DFT results

Task: estimate the PBEsol (partly with r²SCAN force constants) + T-matrix and Boltzmann transport result for Pt replacing In (Pt_In) in ZnInGaO4 (R3m) (orientationally averaged, ordered configuration, +1 charge state, without scattering by free carriers) (remark: the same calculation in r2SCAN missed its lab check on dopants that give free carriers; the defect's scattering is probably a little low; the real, disordered material conducts heat much less well).
Answer: threshold defect concentration (lowering the lattice thermal conductivity at 300 K by 10%) 1.2e+20 cm⁻³

Q: What does ωB97M-V/SMD//B3LYP-D4 give for the second transition state in the aqueous cleavage of the Si-N bond of Si(NH2)3-N(CH3)2 (a cluster model of SiCN) by HF (3 further explicit waters, etchant at 1 mol/L, associative path; at this point: Si-N breaks)?
A: The intrinsic atomic orbital charge on the central Si is 1.86 e and the intrinsic atomic orbital charge on the leaving N is -0.53 e.

Q: What does HISS give for an interstitial O2 molecule in amorphous In-Ga-Zn oxide (In:Ga:Zn = 10:1:1) (at a site beside a void where it rests at charge 0 as a triplet O2 molecule, with O bonded to In at 2.54 Å, and O bonded to Zn at 2.39 Å, Fermi level at the conduction band minimum, against O2 gas) (remark: a learned potential made the glass; not checked against measurements, and a related check on crystals missed; without dispersion; one site in one model)?
A: The formation energy (charge 0) is 1.33 eV, the formation energy (charge -1) is 0.11 eV and the formation energy (charge -2) is -0.49 eV.

Task: estimate the r²SCAN-D4/SMD//B3LYP-D4 result for the HF-assisted Si(OH)3-N(SiH3)2 + H2O reaction (aqueous Si–N cleavage, silicon nitride cluster model) (plus 3 explicit H2O, etchant conc. 1 M, proceeding associatively) (remark: this method missed its lab check).
Answer: Gibbs energy of the reactant complex relative to the separated reactants (25 °C) 12.3 kJ/mol, Gibbs energy of the first transition state relative to the separated reactants (Si-O forms, 25 °C) 77.3 kJ/mol, Gibbs energy of the intermediate relative to the separated reactants (adduct, 25 °C) 53.4 kJ/mol and Gibbs energy of the product complex relative to the separated reactants (25 °C) -9.0 kJ/mol

Q: What does B3LYP-D4/C-PCM give for Si-N bond breaking by HF2⁻ (aqueous, SiO_xN_y cluster model Si(NHSiH3)(OSiH3)(OH)-NHSiH3) (plus 3 explicit H2O, etchant conc. 1 M, proceeding associatively) (remark: this method missed its lab check; ωB97M-V's Si-N barriers are far below those from measured etch rates)?
A: The Gibbs energy rise at 25 °C (between the two points that set ωB97M-V's barrier) is 53.0 kJ/mol.

Task: estimate the HSE06 result for Bi replacing Zr (Bi_Zr) in zircon-type ZrSiO4.
Answer: distance from the Bi atom to its nearest neighbour, O (charge +1) 2.13 Å, displacement of the Bi atom from the lattice site (charge +1) 0.00 Å, distance from the Bi atom to its nearest neighbour, O (charge -1) 2.28 Å and displacement of the Bi atom from the lattice site (charge -1) 0.00 Å

Task: estimate the r²SCAN-D4//ωB97X-D3(BJ) result for the gas-phase dissociation SnMe3(NMe2) → SnMe3 + NMe2 (remark: not checked against measurements).
Answer: bond dissociation energy at 0 K 2.42 eV

Q: What does r²SCAN give for a suspended (110)-oriented film, 1.21 nm in thickness, of NiAl (Pm-3m) (thickness: 6 atomic layers, adsorbate: Cl (ordered, top side only), coverage: 8.6 atoms/nm²) (remark: this method missed its lab check on elements' work functions)?
A: The work function (mean of the top and bottom faces) is 4.76 eV.

Q: What does r²SCAN on r²SCAN+rVV10 geometries give for a C atom (bonded to 2 H, N and C; one of 2 alike) of intact adsorbed trimethyl(pyrrolidino)silane on clean (100) surface of TiN (adsorption density 0.86 nm⁻²) (remark: the hole is probably overscreened in this small cell)?
A: The Bader charge of C (with the core hole, counting its charge) is -0.78 e and the adsorbate's gain of Bader electrons with the core hole (which overstates the charge transfer) is 0.53.

Q: What does DD-r²SCAN give for N replacing O (N_O) in baddeleyite-type HfO2 (3-coordinate O site, mean O–Hf bond length 2.08 Å, spin-only moments 1 μB (charge +6) and 0 μB (charge +5), charge +5 in a higher-lying local minimum) (remark: it has rearranged away from the named sites; an unsure charge correction; such values missed their lab check)?
A: The emission width at 0 K (electron capture at charge +6) is 0.62 eV.

Task: estimate the ωB97X-D3(BJ) result for gaseous Ru(Me-amd)(CO) (name: carbonyl(N,N'-dimethylacetamidinato)ruthenium).
Answer: zero-point energy 3.811 eV

Task: estimate the r²SCAN+rVV10 + harmonic transition-state theory on rescaled rev-vdW-DF2 geometries and vibrations result for outward migration of hydrogen at Nb(110) (1.6 H atoms/nm², from the most stable subsurface site within 2.15 Å of the surface to the most stable surface site, tunneling neglected).
Answer: log10 of the rate constant in s⁻¹ (200 °C) 11.3, log10 of the rate constant in s⁻¹ (300 °C) 11.6 and log10 of the rate constant in s⁻¹ (400 °C) 11.9

Task: estimate the harmonic transition-state theory on optB88-vdW//rev-vdW-DF2 result for the reaction Ti(N(CH3)2)* → Ti(CH3NCH2)* + H* on Si-terminated C49-TiSi2(021) (axes a < c < b) (remark: the same calculation in rev-vdW-DF2 missed its lab check on barriers; the barrier may be too low, as DFT didn't follow the whole path).
Answer: log10 of the forward rate constant in s⁻¹ (200 °C) 2.6, log10 of the forward rate constant in s⁻¹ (300 °C) 4.3, log10 of the forward rate constant in s⁻¹ (400 °C) 5.5 and log10 of the backward rate constant in s⁻¹ (300 °C, per site at unit coverages) 6.4

Q: What does r²SCAN+rVV10 give for a gain peak (mostly the symmetric N-H stretch of hydrogen-bonded NH2 bonded to two Si) in the infrared difference spectrum (after less before, reacting groups only, field normal to the surface, 20 cm-1 line width) of the step N-MoCl4* + NH3 → N-MoCl3(NH2)* + HCl (earlier: MoCl5 binds at N-H and loses Cl as HCl; one surface proton had also moved) on β-Si3N4(0001) with NH2 and NH coverages of 6.0 and 6.0 nm⁻² (1.5 nm² surface cell) (remark: such values missed their lab check in r2SCAN+rVV10; the product may have lower forms)?
A: The harmonic wavenumber is 2971 cm-1.

Task: estimate the scalar-relativistic LDA result for an isolated pair of neutral Y and Xe atoms (lowest electronic state found, relative to the separate atoms) (remark: not checked against measurements).
Answer: interaction energy (0.8 Å apart) 621.8 eV, interaction energy (0.9 Å apart) 399.2 eV, interaction energy (1 Å apart) 268.5 eV, interaction energy (1.1 Å apart) 185.5 eV, interaction energy (1.2 Å apart) 129.9 eV and interaction energy (1.3 Å apart) 91.89 eV

Task: estimate the LAK on r²SCAN geometries result for an O atom (bonded to 2 In and 2 Zn; 2.93 Å from the defect) at interstitial H (charge +1; as a hydroxyl; nearest metals In at 2.5 Å, In at 2.7 Å, In at 2.8 Å, Zn at 2.8 Å and In at 2.9 Å) in amorphous InGaZnO_x (In/Ga/Zn molar ratio 2/1/2) (remark: such values missed their lab check; a learned potential made the glass; includes a lasting rearrangement of the glass; the sign means little, as η is near 1).
Answer: quadrupole coupling C_Q of ¹⁷O 2.89 MHz

Task: estimate the r²SCAN+rVV10 result for Ru/1H-MoTe2 free-standing monolayer with one Te2 double vacancy, both Te atoms of a column removed (one Ru atom) (at its adsorption site).
Answer: Bader charge of Ru -0.44 e, Hirshfeld moment of Ru 0.00 μB, net spin moment 0 μB and shortest Ru-Mo distance 2.36 Å

Task: estimate the r²SCAN result for a P interstitial (P_i) in Ru (P6_3/mmc) (lowest-energy site, P coordinated by 6 Ru, P from PH3 with H2 released) (remark: not checked against measurements; the small cell strains the interstitial, raising its energy).
Answer: solution energy (without zero-point energy) 3.37 eV and solution energy (with zero-point energy) 3.23 eV

Task: estimate the r²SCAN result for ordered Al-for-Si substitution (1 per 16 Si sites) in Si (Fd-3m) (electrically neutral F-43m cell of Si15Al, tensile test along [111], fully relaxed apart from the imposed strain).
Answer: transverse strain (along [1-10], at 1% tensile strain) -0.3 %, transverse strain (along [1-10], at 2.5% tensile strain) -0.6 %, transverse strain (along [1-10], at 5% tensile strain) -1.2 %, transverse strain (along [1-10], at 7.5% tensile strain) -1.5 %, transverse strain (along [1-10], at 10% tensile strain) -1.8 % and transverse strain (along [1-10], at 12.5% tensile strain) -2.0 %

Q: What does HSE06 on r²SCAN+rVV10 geometries give for HfO2 in the non-polar Pbcn phase with Mo substituting on 12.5% of cation sites and cation vacancies on 6.25% of cation sites compensating the charge (no applied stress, one SQS realization with cell contents Hf26Mo4O64) (remark: not checked against measurements)?
A: The energy relative to the polar Pca21 phase is -48.3 meV per formula unit.

Task: estimate the rev-vdW-DF2 result for Hf_Se defect in a free-standing 1T-HfSe2 monolayer (remark: a carrier spreads over the cell; the same atoms are lower as another defect; such values missed their lab check).
Answer: transition level above valence band (+1/0) 0.25 eV, transition level below conduction band (+1/0) 0.31 eV and transition level relative to the vacuum level (+1/0) -5.44 eV

Task: estimate the harmonic transition-state theory on optB88-vdW//rev-vdW-DF2 result for the surface reaction NH3* + F* ⟶ NH2* + HF* on the Ni/Si-terminated NiSi(111) slab (remark: the same calculation in rev-vdW-DF2 missed its lab check on barriers; a lower minimum than the products' lies just after the saddle).
Answer: log10 of the backward rate constant in s⁻¹ (300 °C, per site at unit coverages) 11.7

Task: estimate the harmonic transition-state theory on rev-vdW-DF2 result for the reaction AlH2(hfac)* → AlH2* + hfac* on Al-terminated θ-CuAl2(001) (hfac: hexafluoroacetylacetonate) (remark: this method missed its lab check on barriers; DFT didn't follow the whole path).
Answer: log10 of the forward rate constant in s⁻¹ (200 °C) 3.6, log10 of the forward rate constant in s⁻¹ (300 °C) 5.3, log10 of the forward rate constant in s⁻¹ (400 °C) 6.4 and log10 of the reaction probability per collision from the gas (300 °C) 0.0

Task: estimate the r²SCAN+SOC + Boltzmann transport with a constant mean free path result for YCu4In (F-43m) (cell and coordinates from the r²SCAN meta-GGA) (remark: the same calculation in r2SCAN missed its lab check; its Fermi surface is small, so slight doping could change this greatly).
Answer: ordinary weak-field Hall coefficient at 295 K (negative if electron-like) -3.98 ×10⁻¹⁰ m³/C

Task: estimate the RPBE//rev-vdW-DF2 result for the reaction SiBr3* → SiBr2* + Br* on Mo(111).
Answer: activation barrier from the adsorbed reactant 0.12 eV

Q: What does DD-RSH-CAM give for a Cu interstitial (Cu_i) in ZnO (remark: a lower state may be missing; this method missed its lab check on levels)?
A: The zero phonon line (hole capture at charge +1) is 2.58 eV, the relaxation energy (hole capture at charge +1) is 1.37 eV, the emission peak if radiative (hole capture at charge +1) is 1.21 eV and the emission width at 300 K (hole capture at charge +1) is 0.68 eV.

Q: What does r²SCAN+rVV10 give for the reaction O-H* + MgCp2 → O-Mg(C5H5)* + CpH (first ligand exchange) on hydroxylated MgO(111), with 13.1 bridging OH per nm² (0.91 nm² cell) (remark: this method missed its lab check on barriers; a higher saddle may lie on the way; crowded by its periodic images)?
A: The activation barrier (from the adsorbed state) is 0.90 eV, the transition-state energy (relative to the separated reactants) is -0.60 eV, the reverse barrier (from the adsorbed products) is 0.57 eV and the overall barrier (largest rise from any state to a later one, desorption included) is 0.90 eV.

Q: What does r²SCAN give for wurtzite AlN with 25% Y on the cation sublattice, the Y atoms occupying only every other basal plane (Al36Y12N48 cell at its equilibrium lattice parameters)?
A: The static permittivity perpendicular to c (at fixed strain) is 10.22 and the static permittivity along c (at fixed strain) is 10.54.

Task: estimate the r²SCAN with a full core hole result for an O atom (neighbours In at 2.06 Å (which has 6 O), In at 2.06 Å (6 O), In at 2.10 Å (6 O)) in amorphous In2O3 (defect-free, melt-quenched sample 3, broadened by 1 eV, energy scale aligned to the experimental peak of ZnO) (remark: not checked against measurements; a learned potential made the glass).
Answer: peak cross-section of the O K-edge absorption (1st of 2 peaks) 0.85 Mb and peak cross-section of the O K-edge absorption (2nd of 2 peaks) 0.80 Mb

Task: estimate the r²SCAN with half a core hole result for an O atom (neighbours Ga at 1.86 Å (which has 4 O), Zn at 1.97 Å (4 O), In at 2.04 Å (5 O); 3.13 Å from the defect) at an O vacancy (charge 0; the missing O was bonded to 1 In and 2 Ga; nearest metals Ga at 1.5 Å, Ga at 1.6 Å, In at 2.3 Å, Zn at 3.1 Å and Ga at 3.4 Å) in amorphous In-Ga-Zn oxide (In:Ga:Zn = 1:1:2) (1 eV broadening, energy scale calibrated to ZnO's measured peak) (remark: not checked against measurements; a learned potential made the glass).
Answer: peak cross-section of the O K-edge absorption (1st of 2 peaks) 1.12 Mb and peak cross-section of the O K-edge absorption (2nd of 2 peaks) 0.64 Mb

Q: What does ωB97M-V/SMD//B3LYP-D4 give for the aqueous cleavage of the Si-N bond of SiF3-NH2 (a cluster model of silicon nitride) by OH⁻ (3 further explicit waters, etchant at 1 mol/L, associative path) (remark: this method missed its lab check)?
A: The electronic energy of the reactant complex relative to the separated reactants is -26.5 kJ/mol, the electronic energy of the first transition state relative to the separated reactants (Si-O forms) is -23.9 kJ/mol, the electronic energy of the first intermediate relative to the separated reactants (adduct) is -56.3 kJ/mol, the electronic energy of the second transition state relative to the separated reactants (2 H transfers) is -55.5 kJ/mol, the electronic energy of the second intermediate relative to the separated reactants (adduct) is -150.7 kJ/mol and the electronic energy of the third transition state relative to the separated reactants (H transfer) is -99.7 kJ/mol.

Task: estimate the r²SCAN + a Boltzmann size-effect model result for AuCu3-type YSn3 (Pm-3m) ((110) top surface, current in that plane and perpendicular to [001], single crystal with fully diffuse surfaces) (remark: not checked against measurements; its bulk resistivity comes from a calculation that missed its lab check; the phonons aren't converged).
Answer: thin-film resistivity at 295 K (5 nm thick) 35.1 μΩ cm, thin-film resistivity at 295 K (10 nm thick) 31.4 μΩ cm and thin-film resistivity at 295 K (20 nm thick) 29.7 μΩ cm